DFT results

r²SCAN+rVV10 with HSE06 band edges predicts that Ni(001) on Nb2O5(100) (B-type pentoxide structure) has a φ_Bn of 0.446 eV. r²SCAN+rVV10 with HSE06 band edges predicts that ML MoS₂ in contact with TaSe₂ (remark: this method failed a lab check: a barrier's change between two contacts, against spectra) has a φ_Bn of 1.32 eV and a φ_Bp of 0.754 eV. r²SCAN+rVV10 with HSE06 band edges gives ML GaS in contact with VS₂ (remark: this method failed a lab check: a barrier's change between two contacts, against spectra) a φ_Bn of 1.92 eV and a φ_Bp of 1.35 eV. r²SCAN+rVV10 with HSE06 band edges predicts that Fd-3m PrPt2(110) on F-43m AlSb(110) (remark: this method failed a lab check: a barrier's change between two metals on one substrate; 4f levels left out) has a φ_Bn of 1.09 eV and a φ_Bp of 0.461 eV. r²SCAN+rVV10 with HSE06 band edges predicts that ML HfS₂ in contact with Nb₂CS₂ (remark: this method failed a lab check: a barrier's change between two contacts, against spectra) has a φ_Bn of 0.786 eV and a φ_Bp of 1.27 eV. r²SCAN+rVV10 with HSE06 band edges predicts that Fd-3m ScNi2(110) on Fm-3m CdF2(110) (remark: this method failed a lab check: a barrier's change between two metals on one substrate) has a φ_Bn of 0.120 eV and a φ_Bp of 5.10 eV. r²SCAN+rVV10 with HSE06 band edges predicts that hexagonal AlN(101̄0) contacted by hexagonal Pt₂B(101̄0) (remark: this method failed a lab check: a barrier's change between two metals on one substrate) has a φ_Bn of 3.12 eV and a φ_Bp of 2.53 eV. r²SCAN+rVV10 with HSE06 band edges predicts that zinc-blende BeTe(100) contacted by fcc Al(100), fit 2 (remark: this method failed a lab check: a barrier's change between two metals on one substrate) has a φ_Bn of 1.59 eV and a φ_Bp of 0.789 eV. r²SCAN+rVV10 with HSE06 band edges predicts that tetragonal SrS₂(112) contacted by body-centered tetragonal In(101) (remark: this method failed a lab check: a barrier's change between two metals on one substrate) has a φ_Bn of 1.17 eV and a φ_Bp of 1.20 eV. r²SCAN+rVV10 with HSE06 band edges gives cubic C(100) contacted by fcc Au(111), fit 3 (remark: this method failed a lab check: a barrier's change between two metals on one substrate) a φ_Bn of 4.10 eV and a φ_Bp of 1.21 eV. Experimentally, Au on C (diamond) has a Schottky barrier for holes of 1.35 eV (300 K, C-V). r²SCAN+rVV10 with HSE06 band edges gives cubic BaO(100) contacted by Pu2C3-type Y₂C₃(100) (remark: this method failed a lab check: a barrier's change between two metals on one substrate) a φ_Bn of 0.0488 eV and a φ_Bp of 3.18 eV. r²SCAN+rVV10 with HSE06 band edges gives rock-salt LiH(100) contacted by hexagonal PtSb(101̄1), fit 2 (remark: this method failed a lab check: a barrier's change between two metals on one substrate) a φ_Bn of 1.48 eV and a φ_Bp of 2.49 eV. r²SCAN+rVV10 with HSE06 band edges gives hexagonal AlN(112̄0) contacted by fcc Rh(110) (remark: this method failed a lab check: a barrier's change between two metals on one substrate) a φ_Bn of 3.23 eV and a φ_Bp of 2.41 eV. r²SCAN+rVV10 with HSE06 band edges gives cubic ZnS(110) contacted by tetragonal NbAs(103), fit 2 (remark: this method failed a lab check: a barrier's change between two metals on one substrate) a φ_Bn of 1.53 eV and a φ_Bp of 1.88 eV. r²SCAN+rVV10 with HSE06 band edges gives 2H-AgAlO₂(112̄0) contacted by orthorhombic Ag₃Sn(100) (remark: this method failed a lab check: a barrier's change between two metals on one substrate) a φ_Bn of 0.630 eV and a φ_Bp of 2.25 eV. r²SCAN+rVV10 with HSE06 band edges predicts that rhombohedral BaSnF₆(101̄0) contacted by cubic NbC(100) (remark: this method failed a lab check: a barrier's change between two metals on one substrate) has a φ_Bn of 0.916 eV and a φ_Bp of 6.84 eV.